First-principles data

| Crystal | Symmetry | Case | Functional | ρ_calc [g/cc] | Mean NN distance [Å] | Shortest V nearest-neighbour distance [Å] | Distance from V to its farthest first-shell neighbor [Å] | ⟨ε⊥⟩ [%] |
|---|---|---|---|---|---|---|---|---|
| Ta3VC4 | Pm-3m | +0.8% uniaxial strain along [001] | r2SCAN | 12.37 | 2.201 | 2.201 | 2.223 | -0.176 |